At the DFT-PBEsol level, B₂SbAs in Cm, no. 8 (+3% axial strain in the [100] direction) shows a hole mass (harmonic mean over directions) of 0.290 m_e, an energy relative to the unstrained cell of 10.24 meV/atom and a uniaxial stress, positive in tension of 6.901 GPa.
At the MACE-MPA-0 (machine-learned potential) level, Ti₂Mo₃ in C2/m, no. 12 shows a formation energy of -0.09 eV per atom.
According to HSE06+D3, C₆H₄BBrO₂ in C2/c, no. 15 ((001)-plane biaxial strain: -2.25%) has a mean electron effective mass of 1.39 electron masses.
At the DFT-HSE06 level, Co3Cu in Pmmn shows a calculated band gap of 0.00 eV.
According to DFT-r2SCAN, ilmenite cadmium metatitanate (at p = 6 GPa) has a change in volume of -3.274 %.
At the PET-OMat-S (machine-learned potential) level, Ti2RuNi2Ag5 in P4/mmm shows an elastic constant C44 of 69.70 GPa, a Poisson's ratio (Hill average) of 0.356, a longitudinal speed of sound in a polycrystal of 4.310 km/s, a transverse speed of sound in a polycrystal of 2.036 km/s and an elastic Debye temperature of 272.7 K.
According to PBEsol+DMFT, CoPd3 in R-3m (at 10 GPa) has a largest lasting moment of a d shell in the paramagnet of 1.761 μB, a largest instantaneous moment of a d shell of 2.009 μB and a mass enhancement of the quasiparticles of 3.078.
At the HSE12s level, Mg₃Pb₃Se₂Te₄ in P3m1, no. 156 shows a calculated band gap of 0.82 eV.
At the PET-MAD-S 1.6 (machine-learned potential) level, NbIr₃Al₂ in P4/mmm, no. 123 shows a lowest optical phonon at the zone centre (negative if imaginary) of 82.36 cm⁻¹.
According to EAM (force field), TiTa₂W₆ in P3̄1m, no. 162 has a volume of 16.5 Å³ per atom.
At the CHGNet 0.3.0 (machine-learned potential) level, Ba₃ScAl₂O₉ in P3̄m1, no. 164 shows a shear modulus (Hill average) of 31.94 GPa, a Young's modulus (Hill average) of 87.63 GPa, an elastic constant C11 of 170.7 GPa, an elastic constant C12 of 93.13 GPa, an elastic constant C13 of 76.10 GPa and an elastic constant C33 of 192.4 GPa.
According to DFT-HSE06, MgCd₂Sc₆Al₃ in C2/m, no. 12 (lattice parameters set to MgCd₂Sc₆In₃ values) has a density of states within about 0.4 eV of the Fermi level of 0.539 states/eV per atom.